Calculated properties

* O monovacancy near the interface of Al₂O₃-capped, As-terminated In₀.₅Ga₀.₅As(001), 5.2 Å into the amorphous Al2O3 from interface 1, the upper As-terminated (001) face of In0.5Ga0.5As against Al2O3, at a site bonded to 3 Al: HISS (remark: one site in one model; one charge is only metastable; the glass itself may hold the carrier; the same calculation in HSE06 missed its lab check) thermodynamic charge transition level ε(+1/0) referenced to the In₀.₅Ga₀.₅As valence band maximum 1.03 eV
* corundum (Al₂O₃), (Mg_Al–Zn_Al) defect complex, charge 0, spin 1, about C1 symmetry, nucleus: O with 2 Al at 1.84 to 1.94 Å, 1 Zn at 1.93 Å and 1 Mg at 2.06 Å, 2.92 Å from the atom with the most spin: PBEsol on HSE06 geometries Fermi contact hyperfine coupling a_iso of ¹⁷O -6.97 MHz, ¹⁷O dipolar hyperfine coupling T (A∥ = a_iso + 2T) -20.0 MHz, ¹⁷O quadrupolar coupling constant CQ -6.15 MHz, integrated spin magnetization in the atom's Voronoi volume 0.253 electrons
* HfO₂(1̄11) (monoclinic, fluorinated, 18.3 F/nm²), one impact of a neutral 50 eV Kr atom, incident along the normal, on a line that passes 1.14 Å from F 1.0 Å above the top and 1.30 Å from Hf 0.5 Å below the top, slab at 0 K, depths below the host's highest atom, negative above it: r2SCAN molecular dynamics (remark: one trajectory, not a mean) kinetic energy of the impinging particle at a simulation time of 39.3 fs 17.02 eV, kinetic energy of the impinging particle at a simulation time of 44.7 fs 13.16 eV, kinetic energy of the impinging particle at a simulation time of 97.2 fs 0.91 eV, kinetic energy of the impinging particle at a simulation time of 160.2 fs 2.45 eV, kinetic energy of the impinging particle at a simulation time of 232.2 fs 3.52 eV, kinetic energy of the impinging particle at a simulation time of 274.2 fs 3.54 eV
* NbP (space group I4₁md), freestanding (100) thin film (t = 0.67 nm), 4 atomic layers, with 2.6 N atoms/nm² adsorbed in an ordered layer on the top face, 300 K, current along [010]: PBEsol + non-self-consistent spin-orbit coupling on rescaled r2SCAN geometries (remark: not checked against measurements; functionals differ widely on its moments) G_ball/W (ΔEF = -0.2 eV) 3.65 G₀/nm, G_ball/W (ΔEF = -0.1 eV) 3.70 G₀/nm, G_ball/W (ΔEF = +0.1 eV) 2.91 G₀/nm, G_ball/W (ΔEF = +0.2 eV) 2.89 G₀/nm
* reaction Rh(acac)3(g) + 3/2 chd(g) → Rh(s) + 3 Hacac(g) + 3/2 C6H6(g), Hacac: acetylacetone (enol), acac: acetylacetonate, chd: 1,3-cyclohexadiene: rev-vdW-DF2 (remark: this method missed its lab check, putting depositions too far uphill) E_elec(products) − E_elec(reactants) -1.11 eV, ΔG_rxn (200 °C, each gas at 1 bar) -2.93 eV, ΔG_rxn (300 °C, each gas at 1 bar) -3.27 eV, ΔG_rxn (400 °C, each gas at 1 bar) -3.61 eV
* GaN, (In_Ga–V_Ga) defect complex, net spin 1 μB at charge -2 and 0 μB at charge -3: r2SCAN (remark: such values missed their lab check) energy released on relaxing charge state -2 from the equilibrium geometry of charge state -3 to its own 0.31 eV, S (q = -2, from the q = -3 geometry) 7.0, effective phonon energy ħΩ in charge state -2, along the -2/-3 configuration coordinate 31 meV, energy released on relaxing charge state -3 from the equilibrium geometry of charge state -2 to its own 0.47 eV, S (q = -3, from the q = -2 geometry) 10, effective phonon energy ħΩ in charge state -3, along the -2/-3 configuration coordinate 37 meV
* one O₂ molecule on free-standing nanoporous graphene (one C6 ring removed, 6 edge atoms each passivated by one H): transition-state theory on rev-vdW-DF2 on r2SCAN+rVV10 geometries (remark: not checked against measurements; the gas may also react with the sheet; rough, by a factor of ten or more; no tunnelling) log₁₀ of the per-pore translocation rate in s⁻¹ from gas at 25 °C and 1 bar -11.2, log₁₀ of the per-pore translocation rate in s⁻¹ from gas at 400 °C and 1 bar -2.3
* TiRu (space group Pm3̄m), La diffusing by the vacancy mechanism, starting from La on Ru's site and a vacancy of Ru, whose lowest pair has La moved to Ti's site, rich limits set by the pure elements or spontaneous vacancies, ignoring other compounds: PBEsol on r2SCAN geometries (remark: the same calculation in r2SCAN missed its lab check; a structure wasn't relaxed in its final electronic state; may not be converged with the cell's size; an upper bound; diffusion in real samples may be far faster) Q with thermal equilibrium vacancies (Ru-rich limit) 6.02 eV, Q with thermal equilibrium vacancies (Ti-rich limit) 4.51 eV
* bare wurtzite ZnO(10-10), surface O atom (bonded to Zn, and to W of the adsorbate; 2.0 Å above the adsorbate-free surface's top heavy atom) beside the adsorbed product of the step WF5* → WF4* + F* (earlier: WF6 dissociates at its bond to F), coverage 0.75 per nm²: r2SCAN+rVV10 (remark: the product may have lower forms) length of the O–Zn bond 1.99 Å, bond length between surface O and adsorbate W 1.76 Å
* post-reactive complex for RuCl₄ + AlH(CH₃)₂ → RuHCl₃ + Al(CH₃)₂Cl (ligand exchange, gas phase), singlet: ωB97X-D3(BJ) (remark: spin-contaminated) Ru-Cl bond length (bond that breaks during the reaction) 2.40 Å, Mayer bond order for the ruthenium–chlorine bond that undergoes cleavage in the reaction 0.61, Al-H bond length (bond that breaks during the reaction) 3.27 Å, Mayer bond order for the aluminum–hydrogen bond that undergoes cleavage in the reaction 0.00, separation of the ruthenium and hydrogen atoms between which the reaction forms a bond 1.52 Å, Mayer bond order of the Ru–H bond formed in the reaction 0.95
* monolayer SnSSe on monolayer SnSe₂, Se-Sn-S from the bottom, in the stacking halfway between AbC AcB and AbC BaC, sites lettered from the bottom, anions in capitals, strained to a common lattice: rev-vdW-DF2 (remark: not checked against measurements; sensitive to the choice of valence shells) relative energy ΔE (reference: AbC AcB stacking) 26.93 meV per unit cell, vdW gap d_vdW (atomic plane to atomic plane) 3.106 Å
* HfZrO4 (space group Pc), Al on Hf's site next to N on O's site, polar orthorhombic phase, Hf and Zr in alternate (001) planes, charge -1, spin 1/2, on the O site with 2 Hf and 1 Zr at a mean 2.11 Å, about C1 symmetry, nucleus: O with 1 Al at 1.99 Å, 1 Hf at 2.01 Å and 1 Zr at 2.14 Å, 2.64 Å from the atom with the most spin: PBEsol on HSE06 geometries (remark: this charge is never the stable one; the sign means little, as η is near 1) ¹⁷O quadrupolar coupling constant CQ -1.34 MHz
* out-diffusion of Cl at the tetragonal MoSi₂(112) surface with Si termination, 1.2 Cl atoms/nm², from its most stable site up to 2.15 Å deep to that on the surface: RPBE on rescaled rev-vdW-DF2 geometries (remark: not checked against measurements; a host atom moved far off its site; metastable, as a structure with a displaced host atom lies over 1 eV lower; a lower route may have been missed; the saddle leads to a state with a displaced host atom; not the effective barrier, as the route passes a lower minimum that would trap the atom) energy of the saddle point relative to the starting site, without zero-point energy 0.09 eV
* a-InGaZnO (In:Ga:Zn = 1:1:2), O atom (neighbours Zn at 1.90 Å (which has 3 O), Ga at 1.90 Å (4 O), Zn at 2.02 Å (4 O); 3.12 Å from the defect) at an O vacancy with one H 3.7 Å away (charge -1; as H on metal; the missing O was bonded to 2 Ga and 1 Zn; the metals nearest to the vacant site are Zn at 1.4 Å, In at 1.9 Å, Zn at 2.3 Å, Ga at 3.0 Å and Zn at 3.3 Å): HSE06 ΔSCF on r2SCAN geometries (remark: not checked against measurements; a learned potential made the glass; metals trap two of the electrons, and in HSE06 such forms are almost never as stable as charge +1; without the cell's charged background, about 0.2 eV higher per unit of positive charge) O 1s core-level shift (CLS) from the mean O binding energy in the pristine film 0.01 eV
* amorphous Al₂O₃ with an orthorhombic Hf₀.₅Zr₀.₅O₂(100) overlayer, Al atom (bonded to 5 O at 1.80 to 1.90 Å; 2.3 Å from the defect's centre; 0.8 Å into the amorphous Al2O3 from the interface) at an O vacancy (charge 0; at the interface) in a stack: r2SCAN ΔSCF on HSE06 geometries (remark: atoms' shifts narrowly missed their lab check; one small model of the interface; the alloy is an ordered stand-in; the frozen core made Al's shifts 12% off in test molecules) Al 2p core-electron binding energy shift (ΔCEBE), zeroed at the interior average of the amorphous Al₂O₃ film without the defect -0.66 eV
* cubic Y₂O₃, (Ge_Y–Hᵢ) defect complex, charge +2, on the Y site with 6 O at 2.25 to 2.33 Å: r2SCAN Bader charge on a single O atom at 1.1 Å from the defect centre -1.42 e, Bader charge on a single O atom at 2.1 Å from the defect centre -1.38 e, Bader charge on a single O atom at 2.3 Å from the defect centre -1.38 e, Bader charge on a single O atom at 2.4 Å from the defect centre -1.41 e, Bader charge on a single Y atom at 2.4 Å from the defect centre 2.20 e, Bader charge on a single Y atom at 2.5 Å from the defect centre 2.22 e